Computed values

We ran r2SCAN on rhombohedral C1 Cd1 Cr2 (space group R3m) (lattice parameters set to Cr2AlC values) and found that its elastic-constant Debye temperature T_D is 608.2 K. We ran HSEsol+SOC on tetragonal Hf1 Mg1 Pt1 Zn1 (space group P4_2/mmc) (+3.6% (001) biaxial strain, out-of-plane dimension fixed) and found that its electronic DOS in a window of about ±0.2 eV centered on the Fermi energy is 0.316 states/eV per atom, its strain energy E_s is 38.39 meV per atom and its average in-plane stress (σ_xx + σ_yy)/2 (tensile > 0) is 9.525 GPa. When Ta4WCr3N4 (space group Amm2) is calculated with r2SCAN, the electronic DOS in a window of about ±0.4 eV centered on the Fermi energy is 0.312 states/eV per atom. When trigonal Ac2 S2 Te1 (space group P-3m1) is calculated with PET-OMat-S (machine-learned potential), the stiffness matrix element C44 is 27.73 GPa, the Poisson's ratio (Voigt–Reuss–Hill average) is 0.324, the longitudinal wave speed c_L in a polycrystal is 3.440 km/s, the transverse elastic wave velocity in the polycrystal is 1.756 km/s and the elastic-constant Debye temperature T_D is 181.6 K. We ran r2SCAN on trigonal Ir1 La1 O6 Sb1 (space group P312) (biaxially strained by -1.5% in the (0001) plane) and found that its electronic DOS in a window of about ±0.2 eV centered on the Fermi energy is 0.495 states/eV per atom, its electron spin polarization in an energy window around E_F is -98.99 %, its largest local spin magnetic moment μ_spin is 0.650 Bohr magnetons, its strain energy E_s is 5.542 meV per atom and its average in-plane stress (σ_xx + σ_yy)/2 (tensile > 0) is -3.948 GPa. We ran vdW-DF-C09 on SiF4 (space group C2/c) (remark: doubtful: it includes the strain energy of another functional's geometry) and found that its E_form is -3.00 eV per atom. When trigonal Na2 Se2 Sr1 (space group P-3m1) (biaxially strained by -2% in the (11-20) plane) is calculated with HSE06, the lattice parameter a is 4.564 angstrom, the cell length c is 7.377 angstrom, the mass density is 3.577 g cm⁻³, the average nearest-neighbor distance is 2.892 angstrom, the shortest Se nearest-neighbour distance is 2.834 angstrom and the d_max from Se to its first coordination shell is 3.178 angstrom. We ran PET-OMat-S (machine-learned potential) on monoclinic Al6 Nb1 (space group C2/m) (+0.8% strain applied along the [001] axis) and found that its atomic volume is 16.8 Å3/atom.